Computed values

Sr2Ag5Cd5(001) surface (Cmmm, orthorhombic) / DFT (r2SCAN) / surface energy 0.8 J/m²